First-principles data

Calculations on the polar Pca2₁ phase of ZrO<sub>2</sub> with 6.25 cat.% Ba and 6.25 cat.% W (stress-free, one quasi-random Zr28Ba2W2O64 cell, single domain, axis 1 the long one and 3 along the polarization as counted from fluorite) with DFT (LDA) (remark: not checked against measurements; functionals disagree widely) yield a substrate-clamped piezoelectric response d33,f along c of -8.15 pm/V.

Calculations on polar orthorhombic (Pca21) HfO2 with Mo on 12.5% of the cation sites and compensating vacancies on 6.25% of the cation sites (stress-free, one quasi-random Hf26Mo4O64 cell, single domain, axis 1 the long one and 3 along the polarization as counted from fluorite) with DFT-HSE06 (remark: not checked against measurements; functionals disagree widely) yield a substrate-clamped piezoelectric response d33,f along c of -3.21 pm/V.

With r2SCAN+rVV10, we obtain for wz-Al<sub>0.75</sub>Sc<sub>0.25</sub>N with a cation-site La concentration of 16.7% ((0001) film at 0% biaxial strain, one quasi-random Al28Sc12La8N48 cell, single domain) (remark: this method missed its lab check) an out-of-plane d<sub>33</sub>,f of a substrate-clamped film of 9.24 pm/V.

Calculations on polar o-phase (Pca21) Hf<sub>0.5</sub>Zr<sub>0.5</sub>O<sub>2</sub> containing uncompensated O vacancies at a site concentration of 1.56% ((111) film at 0% biaxial strain, one quasi-random Hf16Zr16O63 cell, single domain, axis 1 the long one and 3 along the polarization as counted from fluorite) with r2SCAN+rVV10 (remark: not checked against measurements) yield an out-of-plane d<sub>33</sub>,f of a substrate-clamped film of -2.50 pm/V.

With r2SCAN+rVV10, we obtain for polar o-HfO<sub>2</sub> with 12.5% of the cations replaced by Al and 3.12% of the O sites left vacant as compensation (stress-free, one quasi-random Hf28Al4O62 cell, single domain, axis 1 the long one and 3 along the polarization as counted from fluorite) (remark: not checked against measurements; a more distorted form of the stress-free polar phase is lower) a substrate-clamped piezoelectric response d33,f along c of -7.05 pm/V.

Calculations on polar o-ZrO<sub>2</sub> with 12.5% of the cations replaced by Y and 3.12% of the O sites left vacant as compensation ((111) film at +2% biaxial strain, one quasi-random Zr28Y4O62 cell, single domain, axis 1 the long one and 3 along the polarization as counted from fluorite) with r2SCAN+rVV10 (remark: not checked against measurements; the polar phase is strongly distorted; a more distorted form of the stress-free polar phase is lower; functionals disagree widely) yield an out-of-plane d<sub>33</sub>,f of a substrate-clamped film of 12.78 pm/V.

Calculations on wurtzite AlN alloyed with Zn and Ti at 8.33% and 8.33% of the cation sites, respectively ((0001) film at +2% biaxial strain, one quasi-random Al40Zn4Ti4N48 cell, single domain) with r2SCAN+rVV10 (remark: this method missed its lab check) yield an out-of-plane d<sub>33</sub>,f of a substrate-clamped film of 8.19 pm/V.

Calculations on wz-GaN with a cation-site Lu concentration of 16.7% ((0001) film at +3% biaxial strain, one quasi-random Ga40Lu8N48 cell, single domain) with DFT-r2SCAN (remark: the same calculation in r2SCAN+rVV10 missed its lab check) yield an out-of-plane d<sub>33</sub>,f of a substrate-clamped film of 7.51 pm/V.

Calculations on wurtzite AlN with Sc on 25% of the cation sites ((0001) film at +3% biaxial strain, one quasi-random Al36Sc12N48 cell, single domain) with DFT-PBEsol (remark: not checked against measurements) yield an out-of-plane d<sub>33</sub>,f of a substrate-clamped film of 24.11 pm/V.

With DFT (LDA), we obtain for polar o-HfO<sub>2</sub> with 3.12% of the cations replaced by Sr and 1.56% of the O sites left vacant as compensation ((111) film at 0% biaxial strain, one quasi-random Hf31SrO63 cell, single domain, axis 1 the long one and 3 along the polarization as counted from fluorite) (remark: not checked against measurements) an out-of-plane d<sub>33</sub>,f of a substrate-clamped film of -1.88 pm/V.

With DFT-PBEsol, we obtain for wz-GaN with a cation-site Y concentration of 16.7% ((0001) film at 0% biaxial strain, one quasi-random Ga40Y8N48 cell, single domain) (remark: the same calculation in r2SCAN+rVV10 missed its lab check) an out-of-plane d<sub>33</sub>,f of a substrate-clamped film of 5.05 pm/V.

Calculations on wurtzite AlN with Gd on 33.3% of the cation sites ((0001) film at +1% biaxial strain, one quasi-random Al32Gd16N48 cell, single domain) with DFT (LDA) (remark: the same calculation in r2SCAN+rVV10 missed its lab check) yield an out-of-plane d<sub>33</sub>,f of a substrate-clamped film of 10.04 pm/V.

With DFT-r2SCAN, we obtain for polar orthorhombic HfO<sub>2</sub> (space group Pca2₁) ((011) film at +2% biaxial strain, single domain, axis 1 the long one and 3 along the polarization as counted from fluorite) (remark: not checked against measurements) an out-of-plane d<sub>33</sub>,f of a substrate-clamped film of -2.67 pm/V.

Calculations on polar orthorhombic (Pca21) HfO2 with Gd on 12.5% of the cation sites and compensating vacancies on 3.12% of the O sites ((111) film at +2% biaxial strain, one quasi-random Hf28Gd4O62 cell, single domain, axis 1 the long one and 3 along the polarization as counted from fluorite) with DFT-PBEsol (remark: not checked against measurements; functionals disagree widely) yield an out-of-plane d<sub>33</sub>,f of a substrate-clamped film of 9.38 pm/V.

With DFT-PBEsol, we obtain for Pca2₁ ZrO<sub>2</sub> with 12.5% Ti on the cation sites ((111) film at +2% biaxial strain, one quasi-random Zr28Ti4O64 cell, single domain, axis 1 the long one and 3 along the polarization as counted from fluorite) (remark: not checked against measurements) an out-of-plane d<sub>33</sub>,f of a substrate-clamped film of -1.92 pm/V.

Calculations on O-doped wurtzite Al<sub>0.75</sub>Sc<sub>0.25</sub>N with O on 6.25% of anion sites and charge-compensating vacancies on 2.08% of cation sites ((0001) film at +1% biaxial strain, one quasi-random Al35Sc12N45O3 cell, single domain) with DFT-PBEsol (remark: the same calculation in r2SCAN+rVV10 missed its lab check) yield an out-of-plane d<sub>33</sub>,f of a substrate-clamped film of 11.98 pm/V.